compound & space group & functional & average DOS within approximately ±0.2 eV of the Fermi level [states/eV per atom] & maximum spin magnetic moment on a single atom [μB] & maximum absolute site-resolved orbital moment m_orb [μB] \\
\hline
cubic TiCrIrZn & F-43m & vdW-DF-cx+SOC & 0.284 & 2.863 & 0.048 \\